DFT results

crystal; symmetry; case; method; remark; result
Ti2MoC; C2/m; -; r2SCAN; -; "D(E) averaged from about 0.2 eV below to about 0.2 eV above EF 0.684 states/eV per atom; average vF 3.165 10⁵ m/s; orientationally averaged unscreened plasma frequency 4.453 eV; ⟨ρλ⟩ (orientational average) 10.60 10⁻¹⁶ Ω m²"
ordered Hf0.5Ti0.5Al3; P-6m2, No. 187; -; r2SCAN; -; "basal-plane ρe-ph at 300 K 30.20 uOhm cm; phonon contribution to the c-axis resistivity at 300 K 21.52 uOhm cm; λe-ph 0.490; electron mean free path (EMFP) at 300 K 5.386 nm"
Ba2GaNbO6; Fm-3m; -3% biaxial strain in the (111) plane; PBEsol; -; "lowest zone-center optical phonon frequency (negative if imaginary) 122.2 cm-1; one-third of the trace of the high-frequency dielectric tensor 5.135; static refractive index n(0) averaged over directions 2.266; optical birefringence (extraordinary minus ordinary) 0.024"
AlAuZr; P6_3/mmc, No. 194; uniaxial ε_[11-20] = +3%, ε⊥ = 0; PET-OMAD-S (machine-learned potential); without LO-TO splitting; top zone-centre optical mode 310 cm-1
ScSbCr2O6; R3; -; HISS; not the ground state; net spin moment 0.60 μB/atom
ordered MgTe0.75Se0.25; Pm-3m, No. 221; -; PBEsol; -; maximum zone-centre vibrational frequency of the computational cell 209.1 cm-1
Cu2PtIr; P4mm, No. 99; -; vdW-DF3-opt1; -; "D(E) averaged from about 0.2 eV below to about 0.2 eV above EF 1.008 states/eV per atom; average vF 3.176 10⁵ m/s"
AlCoGe; P4/nmm, No. 129; biaxially strained by +2% in the (110) plane; LDA; -; net spin moment 0.12 μB/atom